Computed values

Calculations on Ti2CrAu (No. 123) with r2SCAN yield a magnitude of the spin contribution to the titanium magnetic moment in the presence of SOC of 0.44 μB, a magnitude of the spin contribution to the chromium magnetic moment in the presence of SOC of 1.20 μB and a total spin magnetization with SOC of 0.10 μB per formula unit.